Crystal & Symmetry & Case & Functional & Result & measured \\
\hline
Ru3Cu & Pmm2 & - & r2SCAN & calculated density 11.54 g/cc; average distance from each atom to its closest neighbor 2.586 Å; a-axis lattice constant 2.703 Å; lattice constant b 4.222 Å; lattice parameter c 4.625 Å; average nearest-neighbor distance at the 12-coordinate Cu site 2.647 Å & - \\
PdSe2 & P63/mmc & at 3 GPa & PBEsol & calculated density 7.816 g/cc; average distance from each atom to its closest neighbor 2.536 Å; minimum pair distance r$_{min}$ around Pd sites 2.536 Å & PdSe2 (distorted pyrite-type orthorhombic, Pbca) at ambient pressure: density = 6.77 g/cm³ \\